formula & symmetry & system & functional & remark & magnetization M [Bohr magnetons per atom] \\
\hline
IrNiO$_4$ & - & (010) slab, film thickness ca. 12 Å, Miller indices {110} in the underlying tetragonal lattice, C substitution at the outermost O positions & GGA-PBEsol & - & 0.07 \\
La$_2$CoRhO$_6$ (11$\bar{2}$0) surface & R$\bar{3}$ & thickness t = 8.4 Å & r²SCAN & - & 0.40 \\
trivanadium tetrasulfide & C2/m & - & HSE & - & 0.29 \\
Co$_2$PtPd & P4/mmm & - & r²SCAN & - & 1.20 \\
PdNi$_4$ (100) surface & C2/m & thickness t = 7.2 Å & PBEsol+SOC & - & 0.60 \\
RuIrCo$_3$ (010) surface & Imm2 & thickness t = 7.1 Å & GGA-PBEsol & - & 0.70 \\
Fe$_4$CoAl$_2$ & R$\bar{3}$m & - & LDA (VWN) & - & 1.02 \\
RuNi$_5$ & Pmmn & - & HSE & - & 1.04 \\
Ir$_3$Co & - & (100) slab, thickness ~8 Å, Rh replacing the outermost Co atoms & GGA-PBEsol & - & 0.23 \\
VCr$_2$Mn & F$\bar{4}$3m & - & r²SCAN & doubtful & 0.01 \\
Co$_6$BSn$_2$ (111) surface & Fm$\bar{3}$m & thickness t = 17.2 Å & r²SCAN & doubtful & 0.76 \\
Fe$_3$Ga$_2$ (10$\bar{1}$1) surface & R$\bar{3}$m & thickness t = 6.7 Å & HSE & - & 1.69 \\
CrCo$_2$ (001) surface & Cmcm & thickness t = 7.8 Å & GGA-PBEsol & doubtful & 0.19 \\
AgCrTe$_2$ (10$\bar{1}$0) surface & R$\bar{3}$m & thickness t = 5.7 Å & MS1 & - & 0.85 \\
Co$_4$Cu (101) surface & I4/m & thickness t = 8.9 Å & HSE & doubtful: the cells may be in different spin or electronic states, so their differences needn't come from the stated change & 1.54 \\
CoCuAl$_5$ (11$\bar{2}$0) surface & R3m & thickness t = 7.0 Å & GGA-PBEsol & - & 0.14 \\
FeCo2B & - & (010) film, about 10 Å thick, with Pd for the outermost Co & HSEsol & - & 1.23 \\
FeCoPt (100) surface & I4mm & thickness t = 4.0 Å & HSE12s & - & 2.03 \\
Mg$_2$MnNi$_3$ (10$\bar{1}$0) surface & P6$_3$/mmc & thickness t = 4.2 Å & HISS & - & 1.11 \\
ordered Mn$_3$Al$_{0.5}$Ga$_{0.5}$ & P4/mmm & - & GGA-PBEsol & - & 0.74 \\
MnFe$_5$Ni$_4$ & P4mm & - & GGA-PBEsol & - & 1.55 \\
MoTlO$_4$ & Cmmm & - & LAK & - & 0.17 \\
CsYMnBr$_6$ & P312 & - & EV93 & - & 0.56 \\
Pt$_3$Ni (110) surface & Pmmm & thickness t = 4.4 Å & r²SCAN+rVV10 & - & 0.53 \\